{"compound": "one antimony atom incorporated on the silicon sublattice of ScSi at 5.4 Å below the scandium-terminated (010) face", "system": "axes c < a < b", "method": "rev-vdW-DF2", "remark": "this method missed its lab check on pure metals; run without spin, though it may be magnetic", "substitution energy (Sb taken from gaseous SbH3 minus 3/2 H2, Si returned to solid Si) [eV]": -0.72}
{"compound": "Pt in place of one Ti atom 0.6 Å below the Si/Ti-terminated C54-TiSi2(131) surface", "system": "axes a < b < c", "method": "r2SCAN+rVV10 on rescaled rev-vdW-DF2 geometries", "remark": "the same calculation in rev-vdW-DF2 missed its lab check on pure metals", "substitution energy (Pt taken from solid Pt, Ti returned to solid Ti) [eV]": 0.16, "segregation energy (from the like site 4.6 Å deep, negative if this site is favored) [eV]": -0.80}
{"compound": "In at one Ti site 0.2 Å deep in the TiN(100) slab", "system": "In does not stay on-site when relaxed", "method": "BEEF-vdW on rescaled rev-vdW-DF2 geometries", "remark": "the same calculation in rev-vdW-DF2 missed its lab check on pure metals; run without spin, though it may be magnetic", "substitution energy (In taken from gaseous InH3 minus 3/2 H2, Ti returned to solid Ti) [eV]": 1.00, "segregation energy (from the like site 4.2 Å deep, negative if this site is favored) [eV]": -3.01}
{"compound": "ferromagnetic Ni(111) slab with one Pt-for-Ni substitution 2.0 Å below the surface", "method": "rev-vdW-DF2", "remark": "this method missed its lab check on pure metals", "substitution energy (Pt taken from solid Pt, Ni returned to ferromagnetic solid Ni) [eV]": -0.02, "segregation energy (from the like site 4.0 Å deep, negative if this site is favored) [eV]": 0.09}
{"compound": "Ta in place of one Al atom 2.9 Å below the Al-terminated NiAl(100) surface", "method": "BEEF-vdW on rescaled rev-vdW-DF2 geometries", "remark": "the same calculation in rev-vdW-DF2 missed its lab check on pure metals; the clean slab may be magnetic", "substitution energy (Ta taken from solid Ta, Al returned to solid Al) [eV]": 1.36}
{"compound": "Nb_Mo in the outermost atomic layer of Mo(100)", "method": "RPBE on rescaled rev-vdW-DF2 geometries", "remark": "the same calculation in rev-vdW-DF2 missed its lab check on pure metals; a whole plane shifted sideways, so it may depend on the slab's size", "substitution energy (Nb taken from solid Nb, Mo returned to solid Mo) [eV]": -0.47, "segregation energy (from the like site 4.6 Å deep, negative if this site is favored) [eV]": -0.26}
{"compound": "Nb in place of one Al atom in the top plane of the Al/Rh-terminated RhAl(110) surface", "method": "rev-vdW-DF2", "remark": "this method missed its lab check on pure metals", "substitution energy (Nb taken from solid Nb, Al returned to solid Al) [eV]": 1.51, "segregation energy (from the like site 4.3 Å deep, negative if this site is favored) [eV]": -0.28}